First-principles data

Within r²SCAN, the O interstitial in ordered Hf0.2Zr0.8C [I4/mmm, No. 139] is found to have a net cell magnetic moment change ΔM for one added O atom of 0.00 Bohr magnetons.